1. ordered Cd0.5Hg0.25Zn0.25S (Amm2): SevenNet-l3i5 (machine-learned potential) volume per atom 24.8 Å^3/atom
2. Ti2WHfO8 (Pmm2), point defect In_Ti (site 1 of 2), 1 of 4 replaced: WC (remark: doubtful: the cells may differ in a second way, such as a distortion that only some of them made, so their differences needn't come from the stated change) DOS within ~0.4 eV of E_F 0.100 states/eV per atom
3. ordered Al0.75In0.25N (P-43m), point defect Al_In^0, 32-atom host supercell: HSE06@PBE theoretical maximum gap around the Fermi energy 3.825 eV, theoretical energy gap between occupied and unoccupied states 3.825 eV
4. SnPbOF2 (100) (Pmmn), 8.0 Å thin film: DFT-PBEsol ionization potential (IP) 5.90 eV
5. β-NaBH4 (P4_2/nmc): DFT-PBEsol density 1.182 g/cc, average nearest-neighbor distance 1.430 Å, minimum interatomic distance 1.231 Å; vs observed: NaBH4 (phase not stated): density 1.07 g/cm³ (298 K, cubic crystals)
6. ordered InSe0.5S0.5 (R3m), two-dimensional structure, 1 ML: SevenNet-0+D3(BJ) (machine-learned potential) formation energy -0.48 eV/atom
7. Zn2GaScIn2O8 (Pm): DFT (LDA) (remark: doubtful: it includes the strain energy of another functional's geometry) alloy formation enthalpy from the R3m parent compounds InGaZnO4 and InScZnO4 1.126 meV/atom
8. AgAu6 (C2/m): PBE+D3 (remark: doubtful: the k-mesh, or the interpolation on it, may be too coarse) DOS within ~0.2 eV of E_F 0.261 states/eV per atom
9. TiBaSe2H2 (Pmm2), point defect Bi_Se (6-fold site), 1 of 8 replaced: WC theoretical energy gap between occupied and unoccupied states 0.000 eV
10. ordered HgSe0.5Te0.5 (11-20) (P3m1), 9.1 Å thin film: DFT-PBE surface energy γ 0.06 J/m^2
11. PbCdPt (P4/nmm): SevenNet-l3i5 (machine-learned potential) Hill shear modulus 15.91 GPa, E_VRH 44.46 GPa, elastic stiffness coefficient c11 91.99 GPa, elastic stiffness coefficient c12 67.61 GPa, elastic stiffness coefficient c13 59.02 GPa, elastic stiffness coefficient c33 92.66 GPa
12. SiGe2N4 (P2_1/m), point defect V_N^0 (site 2 of 4), 28-atom host supercell: DFT-PBEsol average outward breathing displacement of the defect's nearest neighbours -0.111 Å, maximum displacement of a host atom from its unrelaxed position 0.355 Å